Simulation summary

reaction Al(N(CH3)2)(hfac)* → Al(hfac)* + N(CH3)2* on Al-terminated θ-CuAl2(001), hfac: hexafluoroacetylacetonate | rev-vdW-DF2 (remark: this method puts whole depositions too far uphill) | energy change of the surface reaction, each species adsorbed on its own 0.92 eV
bare Ru(0001), inhibitor layer of (dimethylamino)trimethylsilane (bound by SiMe3(NMe2) → SiC5H14N* + ½ H2), 1.57 nm² cell | r2SCAN+rVV10 (remark: this method missed its lab check on layers' densities and losses) | maximum coverage before sites run out or added molecules gain over 1.1 eV less than the first 1.9 molecules per nm²
NdGaO$_{3}$ with the perovskite structure, stress-free, space group Pnma, pseudocubic axes a ≤ b ≤ c | r2SCAN+rVV10 (remark: this method missed its lab check) | soft phonon frequency for polarization along a 180 cm⁻¹ | soft-mode frequency ω$_{s}$ in the b direction 177 cm⁻¹ | soft TO mode frequency for E ∥ c 177 cm⁻¹ | Δε$_{soft}$/ε$_{ion}$ along a 0.28 | fractional soft-mode contribution to ε$_{ion}$ along b 0.12 | relative contribution of the soft mode to the lattice dielectric constant along c 0.12
anatase TiO2 with 3 Sn for Ti in 8 formula units, one quasi-random cell, stress-free, space group P2, the ideal anatase cell's axes a ≤ b | r2SCAN+rVV10 (remark: not checked against measurements) | lattice constant a 3.839 angstrom | unit cell parameter b 3.839 angstrom | lattice parameter c 9.948 angstrom | V$_{cell}$/Z 36.65 Å3
oxygen vacancy near the a-Al$_{2}$O$_{3}$/a-InGa$_{3}$Zn$_{2}$O$_{8}$ interface, 6.7 Å into the amorphous InGa3Zn2O8 from interface 2, total charge +2, reaction: H in the O vacancy + H on a nearby anion → the vacancy + H2 | HSE06 + transition-state theory with a kT/h prefactor (remark: one path at one site in one model; the reactants have a lower arrangement; not checked against measurements) | order of magnitude, log10(k/s⁻¹), of the forward rate with zero-point vibrational energy correction at 125 °C -1.1 | order of magnitude, log10(k/s⁻¹), of the forward rate with zero-point vibrational energy correction at 400 °C 4.8
gaseous PtF2⁺, quartet, cation of: platinum difluoride | ωB97X-D3(BJ) | center-to-ligand Pt-F separation 1.789 angstrom | F-Pt-F bond angle 180 degrees
amorphous InZnO_x (In/Zn = 1/3), O atom (bonded to 2 In and 2 Zn; 2.68 Å from the defect) at interstitial H (charge -1; as H on metal; nearest metals Zn at 1.6 Å, Zn at 1.8 Å, In at 2.2 Å, Zn at 2.6 Å and Zn at 3.4 Å) | r2SCAN (remark: such values missed their lab check; a learned potential made the glass; usually not the lowest form at this charge; includes a lasting rearrangement of the glass) | C_Q (e²qQ/h) of ¹⁷O 2.70 MHz | electric field gradient asymmetry parameter 0.57
methylated a-SiO$_{2}$ representing SiOCH, with surface densities of 2.8 nm⁻² for Si-CH$_{3}$ and 1.4 nm⁻² for OH, reaction O-H* + RuCpEt(CO)2 → O-Ru(C5H5)(CO)2* + C2H6 (RuCpEt(CO)2 = dicarbonyl(cyclopentadienyl)(ethyl)ruthenium), 1.45 nm² cell, gas at 10 Pa | transition-state theory on ωB97M-V//r2SCAN+rVV10 (remark: r2SCAN+rVV10 missed its lab check on sticking probabilities; a lower path may exist; one patch of a glass that a learned potential made; the slab may have a lower form; with estimated vibrations) | log10 of net reaction events per site per second at 150 °C, disregarding competing reactions -10.1 | log10 of net reaction events per site per second at 250 °C, disregarding competing reactions -8.5 | log10 of net reaction events per site per second at 350 °C, disregarding competing reactions -7.3 | log10 of net reaction events per site per second at 450 °C, disregarding competing reactions -6.4
isolated slab with 8 metal-atom layers built from bulk antipolar Pbca ZrO$_{2}$ in the (011) orientation, indexed on a 10.1 × 5.3 × 5.1 Å cell, with 6 H2O taken up on each face per 74 Å² cell | r2SCAN+rVV10 (remark: not checked against measurements) | mean bond length of surface oxygen with 3 cation neighbours 2.13 angstrom | average Bader charge on surface O atoms bonded to 3 cations -1.32 e | mean OH–cation bond distance for surface OH with 1 cation neighbour 2.18 angstrom | mean net Bader charge of OH attached to 1 cation at the surface -0.71 e | mean cation–OH bond distance for 2-fold coordinated OH at the surface 2.17 angstrom | ⟨q$_{Bader}$⟩ of μ_2-OH at the surface -0.70 e
amorphous oxide with a metal composition of In:Ga:Zn = 1:3:2, Ga atom (with a share of the trapped electrons; neighbours O at 1.84, 1.85 and 1.87 Å; nearest metal In at 2.70 Å; 1.59 Å from the defect) at an O vacancy (charge 0; the missing O was bonded to 2 In and 1 Ga; nearest metals Ga at 1.6 Å, In at 1.7 Å, In at 2.2 Å, Zn at 2.7 Å and Ga at 2.7 Å) | r2SCAN (remark: not checked against measurements; a learned potential made the glass; with the core hole its sign may differ) | initial-state Ga 1s core-level binding energy shift relative to the Ga average in the defect-free film -0.03 eV | initial-state contribution to the Ga 1s binding energy shift, referenced to the same atom with no defect present 0.18 eV
CHC(C)CHCHC on Si-terminated NiSi$_{2}$(111) | rev-vdW-DF2 (remark: the surface itself rearranges) | net Bader charge of the adsorbate -3.23 e | ΔΦ upon adsorption (1 adsorbate per 1.15 nm²) -0.25 eV | wavenumber of the stiffest harmonic adsorbate mode 3066 cm⁻¹
HfSi (hafnium monosilicide) (#62), substitutional O (O_Si) in the off-centre configuration | LAK + defect scattering theory (remark: not checked against measurements; only the initial slope, as a whole at.% may add far less; spin-orbit coupling would change it) | Tr(Δρ$_{0}$)/(3c) (c → 0) 43.2 μΩ cm per at.%